Computed values

optB86b-vdW gives bilayer 3R-MoS2 with stacking sequence AbA-BcB from bottom to top (strain: +1% biaxial, stacking order: bottom → top, anions: uppercase) (remark: not checked against measurements) an electrostatic potential of the top vacuum region relative to the bottom one of -62.7 mV, an interlayer shear phonon frequency with the layers treated as rigid of 22.4 cm-1, a rigid-layer compressional mode frequency of 36.8 cm-1, a splitting between the two highest valence bands at K of 68 meV and an average electrostatic potential at the top-layer atoms relative to the bottom-layer atoms of -61.2 mV. HSE06-D3(BJ) on r²SCAN+rVV10 geometries predicts that a parallel bilayer of Bi2Se3 on InSe midway between AbbA BcAbC and AbbA CaBcA stacking (anion positions in capital letters, lowest plane first, strained to remove the lattice mismatch) (remark: not checked against measurements; rough at this method's coarser settings) has an electrostatic potential of the top vacuum region relative to the bottom one of -2.6 mV. HSE06-D3(BJ) on r²SCAN+rVV10 geometries gives a bilayer of H-WSTe (S-W-Te from the bottom) on WSe2 in AbA AbA stacking (anion positions in capital letters, lowest plane first, strained to remove the lattice mismatch) (remark: not checked against measurements) an electrostatic potential of the top vacuum region relative to the bottom one of 1484.9 mV. HSE06-D3(BJ) on r²SCAN+rVV10 geometries gives bilayer PtS2 stacked AbC AcB with one layer rotated in plane by 180° (under a normal load of 8 GPa, stacking sequence read from the bottom, uppercase = anion) (remark: not checked against measurements) an electrostatic potential of the top vacuum region relative to the bottom one of 202.3 mV. rev-vdW-DF2 gives a bilayer of WSSe (Se-W-S from the bottom) on MoSe2 midway between AbA BaB and AbA CbC stacking (anion positions in capital letters, lowest plane first, strained to remove the lattice mismatch) (remark: not checked against measurements) an electrostatic potential of the top vacuum region relative to the bottom one of -677.3 mV. HSE06-D3(BJ) on r²SCAN+rVV10 geometries gives a stack of MoS2, MoS2 and WS2 (bottom to top) in AbA BaB CbC stacking (anion positions in capital letters, lowest plane first, strained to remove the lattice mismatch) (remark: not checked against measurements) an electrostatic potential of the top vacuum region relative to the bottom one of 74.0 mV and an out-of-plane polarization P_2D (positive upward) of 0.655 pC/m. HSE06-D3(BJ) on r²SCAN+rVV10 geometries gives a bilayer of α-In2Se3 (fourfold side down) on α-In2Se3 (fourfold side up) in AcBbA BcCaB stacking (under a vertical pressure of 4 GPa, sites lettered from the bottom, anions in capitals) (remark: not checked against measurements; a layer's own planes slip at some shifts, so it may keep its form only by symmetry) an electrostatic potential of the top vacuum region relative to the bottom one of 0.1 mV. rev-vdW-DF2 gives 2L H-MoTe2 (parallel, AbA BcB) (under a normal load of 8 GPa, stacking sequence read from the bottom, uppercase = anion) (remark: not checked against measurements) an electrostatic potential of the top vacuum region relative to the bottom one of -128.6 mV, an interlayer shear phonon frequency with the layers treated as rigid of 31.8 cm-1, a rigid-layer compressional mode frequency of 51.6 cm-1, a splitting between the two highest valence bands at K of 172 meV and an average electrostatic potential at the top-layer atoms relative to the bottom-layer atoms of -121.6 mV. HSE06-D3(BJ) on r²SCAN+rVV10 geometries predicts that a 5-layer stack of WS2 in AbA BcB AbA CaC AbA stacking (sites lettered from the bottom, anions in capitals) (remark: not checked against measurements) has an electrostatic potential of the top vacuum region relative to the bottom one of 2.3 mV and an out-of-plane polarization P_2D (positive upward) of 0.020 pC/m. HSE06-D3(BJ) on r²SCAN+rVV10 geometries predicts that a bilayer of WSSe (Se-W-S from the bottom) on MoSSe (Se-Mo-S from the bottom) in AbA CbC stacking (anion positions in capital letters, lowest plane first, strained to remove the lattice mismatch) (remark: not checked against measurements) has an electrostatic potential of the top vacuum region relative to the bottom one of -1433.8 mV. optB86b-vdW predicts that an antiparallel bilayer of SnSe2 on ZrSe2 in AbC CbA stacking (anion positions in capital letters, lowest plane first, strained to remove the lattice mismatch) (remark: not checked against measurements) has an electrostatic potential of the top vacuum region relative to the bottom one of 76.7 mV. optB86b-vdW gives a parallel heterobilayer of SnS2 on GaSe with AbbA CaB stacking (anion positions in capital letters, lowest plane first, strained to remove the lattice mismatch) (remark: not checked against measurements) an electrostatic potential of the top vacuum region relative to the bottom one of -67.8 mV, an interlayer shear phonon frequency with the layers treated as rigid of 15.7 cm-1 and a rigid-layer compressional mode frequency of 28.4 cm-1.